Computed values

[rev-vdW-DF2 with spin-orbit coupling] a 4-layer stack of GaS in AbbA BccB CbbC BaaB stacking, sites lettered from the bottom, anions in capitals (remark: not checked against measurements): average electrostatic potential at the atoms of layer 2 relative to those of layer 1 (layers numbered from the bottom) = -7.8 mV, average electrostatic potential at the atoms of layer 3 relative to those of layer 2 (layers numbered from the bottom) = 0.2 mV, average electrostatic potential at the atoms of layer 4 relative to those of layer 3 (layers numbered from the bottom) = -26.2 mV
[rev-vdW-DF2 with spin-orbit coupling] 5-layer stack of H-MoTe2 in AbA BcB CaC AbA CaC stacking, stacking sequence read from the bottom up, capital letters denote anions (remark: not checked against measurements): average electrostatic potential at the atoms of layer 2 relative to those of layer 1 (layers numbered from the bottom) = -49.6 mV, average electrostatic potential at the atoms of layer 3 relative to those of layer 2 (layers numbered from the bottom) = -59.7 mV, average electrostatic potential at the atoms of layer 4 relative to those of layer 3 (layers numbered from the bottom) = -54.9 mV, average electrostatic potential at the atoms of layer 5 relative to those of layer 4 (layers numbered from the bottom) = 45.0 mV